Computed values

Cd2TlPN4 [Pmn21, orthorhombic] was studied in r²SCAN, where its density equals 7.726 g/cc, its ⟨d_NN⟩ equals 1.874 Å, its cell length a equals 6.621 Å, its unit-cell parameter b equals 6.002 Å, its length of lattice vector c equals 5.584 Å and its Tl-site bond length averaged over the 4 nearest neighbours equals 2.270 Å.
Within HSE06+BSE, Mg3ZnO4 [C2/m] (-0.75% biaxial strain in the (100) plane) is found to have a BSE refractive index at 589 nm of 1.901.
Within DFT-LDA, CsAg2Cl3 [Immm, orthorhombic] is found to have a volume per atom of 25 A^3/atom.
Ag2HgGeS2Te2 [C2, monoclinic] was studied in r²SCAN, where its calculated smallest direct gap equals 0.308 eV.